First-principles data

orthorhombic TlCuHfTe$_{3}$ (Pnma, No. 62) / r2SCAN+rVV10 / volume: 28 Å³/atom